Fe2Co3Ni3 [P-4m2, tetragonal] was studied in RPBE, where its net magnetic moment equals 1.52 μB/atom.

Ge2CO6 [C222, orthorhombic] was studied in PBE, where its volume equals 13.5 Å³/atom.

Within EAM (force field), TaCu [P-6m2] is found to have a volume of 14.3 Å³/atom.

Ca2TiTaO6 [P4/mmm, tetragonal] was studied in PBEsol, where its volume equals 12.1 Å³/atom.